Calculated properties

At the PBEsol level, Li5AuN2 (space group No. 164) (element: Li) shows a principal component of the electric field gradient at the lithium nucleus of -0.576 10²¹ V/m², an EFG asymmetry parameter η at Li of 0.00, a ⁷Li quadrupolar coupling constant of 0.558 MHz and a zero-field quadrupolar resonance frequency ν_NQR for Li-7 of 0.279 MHz.

At the r²SCAN level, O4-LiCoO2 (space group No. 186) (element: Li) shows a principal component of the electric field gradient at the lithium nucleus of -0.315 10²¹ V/m², an EFG asymmetry parameter η at Li of 0.00, a ⁷Li quadrupolar coupling constant of 0.304 MHz and a zero-field quadrupolar resonance frequency ν_NQR for Li-7 of 0.152 MHz.